{"compound": "OH-covered a-SiO2 with 4.1 OH nm⁻²", "system": "reaction O-H* + SiMe3Cl → O-SiMe3* + HCl (first ligand exchange), 1.45 nm² cell", "method": "rev-vdW-DF2//r2SCAN+rVV10", "remark": "not checked against measurements; one patch of a glass that a learned potential made; the reference surface relaxed to a lower form", "adsorption energy before reaction, E(adsorbed) − E(separated) [eV]": -0.80, "reaction energy from separated reactants to separated products [eV]": -0.22, "reaction energy for the lowest-energy site found, between separated reactants and separated products [eV]": -0.29, "reaction energy to the adsorbed product state, referenced to the separated reactants, before desorption [eV]": -0.51, "desorption energy of the gaseous product [eV]": 0.28}
{"compound": "adatom-reconstructed clean Si(111)-2×2", "system": "reaction SiH2Cl2(g) → SiH2Cl* + Cl* (dissociative adsorption; SiH2Cl goes to the Si rest atom and Cl to the Si adatom) at an adatom and the nearest rest atom (bare Si and bare Si), 1.54 nm² cell", "method": "RPBE//r2SCAN+rVV10", "remark": "not checked against measurements", "adsorption energy before reaction, E(adsorbed) − E(separated) [eV]": 0.18, "E(product) − E(separated reactants) [eV]": -1.40}
{"compound": "adsorbate-free Ge(100) reconstructed p(2×2) with buckled dimers", "system": "reaction SiMe3(NMe2) → SiMe3* + NMe2* (dissociative adsorption), 1.28 nm² cell", "method": "r2SCAN+rVV10", "remark": "not checked against measurements", "adsorption energy before reaction, E(adsorbed) − E(separated) [eV]": -1.45, "E(product) − E(separated reactants) [eV]": -1.45}
{"compound": "H-covered Si0.5Ge0.5(001)-2×1, coherently strained to Si (−2.0% in-plane strain)", "system": "reaction Si2H6(g) + H* → SiH3* + SiH4(g) (exchange with a surface group; the molecule's Si atom gives one of its own H atoms to the leaving group, and takes the surface's) at a surface Si atom, 2.36 nm² cell", "method": "RPBE//r2SCAN+rVV10", "remark": "not checked against measurements; one random arrangement of the alloy", "adsorption energy before reaction, E(adsorbed) − E(separated) [eV]": 0.39, "reaction energy from separated reactants to separated products [eV]": -0.11, "reaction energy to the adsorbed product state, referenced to the separated reactants, before desorption [eV]": 0.07, "desorption energy of the gaseous product [eV]": -0.18}
{"compound": "clean (0001)-oriented α-Al2O3 slab", "system": "ligand transfer O* + BBr3 → O-BBr2* + Br*, which hands Br to a top Al atom (originally bonded to 3 O), 1.37 nm² cell", "method": "HSE06-D3(BJ)//r2SCAN+rVV10", "remark": "not checked against measurements", "E_ads of the reactant prior to reaction (more negative = stronger binding) [eV]": -2.61, "energy of the product relative to the separated reactants [eV]": -3.47}
{"compound": "otherwise H-covered 4H-SiC(000-1)", "system": "reaction C3H8(g) → CH(CH3)2* + H* (dissociative adsorption) at two neighbouring top atoms (bare C and bare C), 0.98 nm² cell", "method": "RPBE//r2SCAN+rVV10", "remark": "not checked against measurements", "adsorption energy before reaction, E(adsorbed) − E(separated) [eV]": 0.18, "E(product) − E(separated reactants) [eV]": -1.95}
{"compound": "hydroxylated monoclinic ZrO2(001), with 7.5 bridging OH per nm²", "system": "reaction O-Hf(NEtMe)3* + H2O → O-Hf(NEtMe)2(OH)* + HNEtMe (co-reactant's ligand exchange; following O-H* + Hf(NEtMe)4 → O-Hf(NEtMe)3* + HNEtMe; the grafted Hf is bonded to two O and one OH of the surface), 1.07 nm² cell", "method": "HSE06-D3(BJ)//r2SCAN+rVV10", "remark": "not checked against measurements", "adsorption energy before reaction, E(adsorbed) − E(separated) [eV]": -0.85, "reaction energy from separated reactants to separated products [eV]": -0.62, "reaction energy for the lowest-energy site found, between separated reactants and separated products [eV]": -1.14, "reaction energy to the adsorbed product state, referenced to the separated reactants, before desorption [eV]": -1.19, "desorption energy of the gaseous product [eV]": 0.57}
{"compound": "hydrogen-terminated GaN(000-1) surface", "system": "reaction Al(CH3)3(g) + H* → Al(CH3)2* + CH4(g) (exchange with a surface group; the molecule's C atom bonds to the surface group's H atom, and the rest of the molecule stays on the surface) at a surface N atom, H on three top atoms in four, 1.05 nm² cell", "method": "HSE06-D3(BJ)//r2SCAN+rVV10", "remark": "not checked against measurements", "adsorption energy before reaction, E(adsorbed) − E(separated) [eV]": -2.50, "reaction energy from separated reactants to separated products [eV]": -1.81, "reaction energy to the adsorbed product state, referenced to the separated reactants, before desorption [eV]": -2.05, "desorption energy of the gaseous product [eV]": 0.24}
{"compound": "six-coordinate site of α-AlF3(01-12)", "system": "ligand transfer F* + Al(CH3)3 → CH3* + AlF(CH3)2, which hands CH3 to a top Al atom (originally bonded to 6 F), 1.92 nm² cell", "method": "HSE06-D3(BJ)//r2SCAN+rVV10", "remark": "not checked against measurements", "E_ads of the reactant prior to reaction (more negative = stronger binding) [eV]": -1.82, "reaction energy from the separated reactants to the separated products [eV]": -0.04, "reaction energy to the adsorbed products, referenced to the separated reactants, excluding desorption [eV]": -1.95, "product desorption energy [eV]": 1.91}
{"compound": "amorphous Si3N4 with NH2 and NH surface densities of 4.3 and 4.3 nm⁻²", "system": "etch step (*N)2SiF2 + H2O(g) → (*N)SiF2(OH) + *NH (H2O breaking the Si-N back bond; once the site has reacted with 1 HF), at the Si that starts bonded to F at 1.59, F at 1.60, N at 1.72 and N at 1.73 Å, whose 1.72 Å bond breaks, 1.16 nm² cell", "method": "HSE06-D3(BJ)//r2SCAN+rVV10", "remark": "not checked against measurements; one patch of a glass that a learned potential made; one site of one small amorphous model; the surface is metastable, as it has a lower form", "E_ads = E(surface + reactant) − E(surface) − E(reactant) [eV]": -0.64, "reaction energy from separated reactants to product at the most favorable site found [eV]": -1.28}
{"compound": "clean amorphous HfO2 surface", "system": "etch step CCl4(g) → CCl3 (near the surface, with no covalent bond to it) + Cl (on 1 Hf), where the CCl3 is held as a cation (CCl4 breaking its C-Cl bond), 1.19 nm² cell", "method": "RPBE//r2SCAN+rVV10", "remark": "not checked against measurements; one patch of a glass that a learned potential made", "E_ads of the reactant prior to reaction (more negative = stronger binding) [eV]": 0.28, "energy of the product relative to the separated reactants [eV]": 0.62}
{"compound": "clean Si0.75Ge0.25(001)-(2×1) surface, pseudomorphically strained to Si (−1.0% strain)", "system": "reaction SiH2Cl2(g) → SiHCl2* + H* (dissociative adsorption) at the two atoms of one dimer (bare Si and bare Si), 2.36 nm² cell", "method": "r2SCAN+rVV10", "remark": "not checked against measurements; one random arrangement of the alloy", "adsorption energy before reaction, E(adsorbed) − E(separated) [eV]": -0.41, "E(product) − E(separated reactants) [eV]": -2.41}
{"compound": "clean AlN(000-1) with a 2×2 Al-adatom reconstruction", "system": "reaction SiH4(g) → SiH3* + H* (dissociative adsorption; SiH3 goes to the Al adatom and H to the N rest atom) at an adatom and the nearest rest atom (bare Al and bare N), 1.00 nm² cell", "method": "HSE06-D3(BJ)//r2SCAN+rVV10", "remark": "not checked against measurements", "adsorption energy before reaction, E(adsorbed) − E(separated) [eV]": -0.80, "E(product) − E(separated reactants) [eV]": -2.88, "reaction energy at the most stable site found, from separated reactants to product [eV]": -3.36}
{"compound": "hydroxylated wurtzite ZnO(0001), with 5.6 bridging OH per nm²", "system": "reaction O-H* + SiH2Cl2 → O-SiH2Cl* + HCl (first ligand exchange), 1.08 nm² cell", "method": "ωB97M-V//r2SCAN+rVV10", "remark": "not checked against measurements; a more strongly bound state lies off this path; the polar slab has an unscreened field", "adsorption energy before reaction, E(adsorbed) − E(separated) [eV]": -1.57}